Computed values

| Compound | Space group | System | Method | Result | measured |
|---|---|---|---|---|---|
| tetragonal PdCrO4 (110) | I41md | 6.7 Å slab | hybrid DFT (HSE06) | ionisation energy 7.79 eV | - |
| roquesite (copper indium sulfide) | - | - | hybrid DFT (HSE06) | calculated maximum gap around the Fermi energy 1.296 eV; calculated energy gap between occupied and unoccupied states 1.296 eV | band gap 1.5 eV (chalcopyrite, 298 K) |
| Li4ZnN2 | R-3m | - | GW (G0W0 from PBEsol) | calculated Eg^dir 3.040 eV | - |
| orthorhombic CuFeCoSnGe | Pmma | - | vdW-DF2 | magnetic moment per atom 0.28 Bohr magnetons per atom | - |